DFT results

Compound; Space group; System; Method; Remark; Result
3R-GaSe; -; Re atom occupying a Ga lattice site (ReGa) (site 2 of 2), with 12.5% rhenium; LDA; doubtful: the moment doesn't fit the electron count, so bands are partly filled on this k-mesh; "net magnetic moment of the simulation cell (spin only) 1.058 Bohr magnetons; maximum local spin moment 0.587 Bohr magnetons"
M-type LuTaO₄; -; Cd atom occupying a Ta lattice site (CdTa), with 12.5% cadmium; MVS; -; "net magnetic moment of the simulation cell (spin only) 2.992 Bohr magnetons; maximum local spin moment 0.664 Bohr magnetons"
theta-Al₂O₃; -; Re atom occupying an Al lattice site (ReAl) (4-fold site), site fraction 1/12; r2SCAN+D3(BJ)-ATM; -; "net magnetic moment of the simulation cell (spin only) 2 Bohr magnetons; maximum local spin moment 1.085 Bohr magnetons"
orthorhombic AlBN₂; No. 21; C atom occupying a N lattice site (CN) (next to 4 B), +3% equibiaxial strain in (110) ∥ cubic {100}, replacing 1 in every 16; revTPSS; -; "net magnetic moment of the simulation cell (spin only) 1 Bohr magnetons; maximum local spin moment 0.234 Bohr magnetons"
tetragonal Sc₄Co₃Zn; No. 123; Ag atom occupying a Zn lattice site (AgZn), site fraction 1/4; r2SCAN+rVV10; doubtful; net magnetic moment of the simulation cell (spin only) 3.541 Bohr magnetons
hexagonal perovskite Ba₅Ta₄O₁₅; -; In atom occupying a Ta lattice site (InTa) (3-fold site), site fraction 1/4; mBEEF; -; "net magnetic moment of the simulation cell (spin only) 2.002 Bohr magnetons; maximum local spin moment 0.581 Bohr magnetons"
FePTe; P21/c; neutral Te vacancy, 36-atom cell; r2SCAN+rVV10; -; "net magnetic moment of the simulation cell (spin only) 2 Bohr magnetons; maximum local spin moment 1.105 Bohr magnetons"
AcHBrI; R3m; S substituting for Br, 1 in 7; rev-vdW-DF2; -; "net magnetic moment of the simulation cell (spin only) 0.999 Bohr magnetons; maximum local spin moment 0.336 Bohr magnetons"
monoclinic Mg₂Cd₄S₃Se₃; No. 10; neutral Cd monovacancy (VCd) (site 2 of 3), 24 atoms per supercell; PBEsol; doubtful; "net magnetic moment of the simulation cell (spin only) 0.176 Bohr magnetons; maximum local spin moment 0.018 Bohr magnetons"
Fe2TlSe2; I4/mmm; Zn substituting for Fe, 1 in 10; r2SCAN; -; "net magnetic moment of the simulation cell (spin only) 31 Bohr magnetons; maximum local spin moment 3.224 Bohr magnetons"
rhombohedral Y₂NiZnO₆; No. 148; Al atom occupying a Zn lattice site (AlZn), site fraction 1/4; r2SCAN; -; "net magnetic moment of the simulation cell (spin only) 1 Bohr magnetons; maximum local spin moment 0.374 Bohr magnetons"
Fe2Pt9Zn; P4/mmm; neutral Pt-on-Zn antisite, 48-atom cell; PBEsol; doubtful; net magnetic moment of the simulation cell (spin only) 33.29 Bohr magnetons
MgCd3S4; P3m1; Au substituting for Cd (site 1 of 3), 1 in 12; PBEsol; doubtful: the moment doesn't fit the electron count, so bands are partly filled on this k-mesh; "net magnetic moment of the simulation cell (spin only) 0.556 Bohr magnetons; maximum local spin moment 0.149 Bohr magnetons"
AgGaTe2; I-42d; Hf substituting for Ag, 1 in 8; r2SCAN; doubtful: the moment doesn't fit the electron count, so bands are partly filled on this k-mesh; "net magnetic moment of the simulation cell (spin only) 1.653 Bohr magnetons; maximum local spin moment 0.591 Bohr magnetons"
trigonal In₃Ga₃P₅As; No. 156; neutral P on the Ga site (PGa) (site 2 of 3), 36 atoms per supercell; LDA; -; "net magnetic moment of the simulation cell (spin only) 0.000 Bohr magnetons; maximum local spin moment 0.000 Bohr magnetons"
trigonal Pb₆S₅Te; No. 164; Bi atom occupying a S lattice site (BiS) (site 2 of 3), site fraction 1/15; SOGGA; doubtful: the moment doesn't fit the electron count, so bands are partly filled on this k-mesh; "net magnetic moment of the simulation cell (spin only) 0.607 Bohr magnetons; maximum local spin moment 0.107 Bohr magnetons"